Calculated properties

Compound  Space group  Theory  Result
ordered HgS0.25Se0.75  #8  r2SCAN  density 7.767 g/cm³; mean distance to the nearest neighbour 2.618 Å; lattice constant a 14.36 Å; lattice constant b 4.325 Å; lattice constant c 7.492 Å; β of the conventional cell 100.0 °
ZrCaF6  #148  r2SCAN  density 2.624 g/cm³; mean distance to the nearest neighbour 2.045 Å; lattice constant a 6.032 Å; lattice constant c 14.78 Å; mean distance from the Zr site to its 6 nearest neighbours 2.015 Å